Computed values

At the ωB97M-V//ωB97X-D3(BJ) level, gaseous Zr(CH2tBu)Cl2 (name: dichloro(neopentyl)zirconium) (remark: not checked against measurements; a ground state's spin is unsure) shows an EA_ad of 1.13 eV.